Calculated properties

Compound	Space group	Case	Functional	Remark	Classical electron capture barrier at charge 0 from the configuration coordinate diagram [eV]	Marcus activation energy for electron capture by the defect in charge state 0 [eV]
monoclinic HfO2	P21/c	interstitial Co, net spin 1 μB at charge 0 and 0 μB at charge -1	DFT (r2SCAN)	such barriers missed their lab check, and real ones can be far lower	0.01	0.01